First-principles data

HSE06 predicts that K<sub>2</sub>PbBiSb (#46) has a mean atomic volume of 43.4 A^3/atom.

rev-vdW-DF2 gives Cs4Au2PAs (Amm2) a mean atomic volume of 36.0 A^3/atom.

HSE06 gives MgAg2SiSe4 (I-42m) (-3% uniaxial strain along [001]) a mean atomic volume of 25.2 A^3/atom.

PET-OMat-S (machine-learned potential) gives InB3P2Sb2 (C2) a mean atomic volume of 17.9 A^3/atom.